Simulation summary

- MgYRh2Ge2 (No. 164): HSE06 B0 115 GPa
- BaBi2O4 (No. 166): MACE-MPA-0+D3(BJ) (machine-learned potential) B0 58 GPa
- SrAu5 (P6/mmm): r²SCAN B0 104 GPa
- K2TeI6 (potassium hexaiodotellurate) (No. 148): r²SCAN+D3(BJ) B0 13 GPa